Computed values

HgS2 in #15 / r²SCAN / theoretical density: 5.64 g cm⁻³ / signed distance to the hull of all other phases (positive above): 119 meV/atom / crystal binding energy relative to isolated atoms: 2.16 eV per atom